Simulation summary

At the ωB97M-V/SMD//B3LYP-D4 level, the Si(NH2)2(OH)-OSiH3 + OH⁻ reaction in water (Si–O cleavage, silicon oxynitride cluster model) (3 further explicit waters, etchant at 1 mol/L, associative path) (remark: this method missed its lab check) shows a ΔE_elec of the reactant complex vs. separated reactants of -73.7 kJ mol⁻¹, an electronic energy of the first saddle point (Si–O bond making with H transfer) relative to the separated-reactant asymptote of -23.7 kJ mol⁻¹, a relative electronic energy of the adduct intermediate (separated reactants set to zero) of -72.0 kJ mol⁻¹, an electronic energy of TS2 (Si-O bond cleavage) relative to the separated reactants of -46.4 kJ mol⁻¹ and an E_elec(PC) rel. to isolated reactants of -74.3 kJ mol⁻¹.

At the ωB97M-V/SMD//B3LYP-D4 level, the attack of OH⁻(aq) that breaks the In–O bond of In(OH)2(H2O)-OSi(OH)3 (a cluster representing indium silicate) (3 further explicit waters, etchant at 1 mol/L, hydrolysis) (remark: this method missed its lab check; includes the metal's uptake of water; the metal may hold too few waters; forms with a further bridge, which can be much lower, were left out) shows a ΔE_elec of the reactant complex vs. separated reactants of -150.0 kJ mol⁻¹, a classical barrier height for In–O bond rupture relative to separated reactants of -118.7 kJ mol⁻¹ and an E_elec(PC) rel. to isolated reactants of -129.5 kJ mol⁻¹.

At the ωB97M-V/SMD//B3LYP-D4 level, the Si–C bond-breaking reaction of Si(OH)3-CH2Si(OH)3 (a cluster modeling SiC or SiCO) with OH⁻ in water (3 further explicit waters, etchant at 1 mol/L, associative path) (remark: this method missed its lab check) shows a ΔE_elec of the reactant complex vs. separated reactants of -97.2 kJ mol⁻¹, an electronic energy of the first saddle point (Si–O bond making with H transfer) relative to the separated-reactant asymptote of -46.9 kJ mol⁻¹, a relative electronic energy of the adduct intermediate (separated reactants set to zero) of -73.7 kJ mol⁻¹, an electronic energy of TS2 (Si-C bond cleavage and H transfer) relative to the separated reactants of 2.8 kJ mol⁻¹ and an E_elec(PC) rel. to isolated reactants of -193.4 kJ mol⁻¹.

According to ωB97M-V/SMD//B3LYP-D4, the aqueous cleavage of the Si-H bond of Si(NH2)3-H (a cluster model of hydrogen-rich nitride or polysilazane) by OH⁻ (3 further explicit waters, etchant at 1 mol/L, associative path) (remark: this method missed its lab check) has a ΔE_elec of the reactant complex vs. separated reactants of -34.2 kJ mol⁻¹, an electronic energy of the first saddle point (Si–O bond making with H transfer) relative to the separated-reactant asymptote of -5.2 kJ mol⁻¹, an electronic energy of INT1 (adduct) relative to the isolated reactants of -53.6 kJ mol⁻¹, an electronic energy of TS2 (Si-H bond cleavage) relative to the separated reactants of -13.1 kJ mol⁻¹, a ΔE_elec of INT2 (bond broken, new group on the center) vs. separated reactants of -42.4 kJ mol⁻¹ and a ΔE_el of the H-transfer transition state TS3 vs. separated reactants of -32.9 kJ mol⁻¹.